First-principles data

DFT (r2SCAN) run on Zr2Hf5N2 (space group C2/m) finished: C_abs/V of a small sphere in water (400–700 nm) = 17 μm²/μm³, C_abs/V of a small sphere in water (700–1350 nm) = 5.6 μm²/μm³